Simulation summary

At the PET-MAD-S 1.6 (machine-learned potential) level, a sheet of BSb (+3.6% biaxial strain in its plane) shows a strain energy per atom of 58.88 meV/atom and a mean normal membrane stress (tension positive) of 3.990 N/m. At the rSCAN level, a two-dimensional structure of ordered MoS0.5Se1.5 (biaxial in-plane strain ε = +0.75%) shows a strain energy per atom of 1.386 meV/atom and a mean normal membrane stress (tension positive) of 1.106 N/m. According to PBE, cubic ordered Ba0.75Sr0.25O (space group Pm-3m) (shear strain of +2.25% between the [110] and [001] directions) has a strain energy per atom of 1.297 meV/atom and a shear stress τ of 0.885 GPa. At the PET-OMat-S (machine-learned potential) level, Ga2Al2SbAs3 (space group Fmm2) (+5.4% shear strain between [001] and [010]) shows a strain energy per atom of 10.66 meV/atom and a shear stress τ of 2.494 GPa.